Calculated properties

Al2TaNbO8 (Cm) by DFT-r2SCAN (remark: doubtful: the cell and its end members may not have kept one structure) => energy of mixing ΔE_mix (reference states: AlTaO4 and AlNbO4, both in space group Cmc21) 1.385 meV per atom